rev-vdW-DF2 predicts that monoclinic C12H6N2O2S2 (space group P2_1/c) (pressure: 6 GPa) (remark: doubtful) has a mean electron effective mass of 1.40 electron masses.
HSE06 gives alpha-ThSi2-type LaSi2 (space group I4_1/amd) a density of states within about 0.2 eV of the Fermi level of 0.443 states/eV per atom.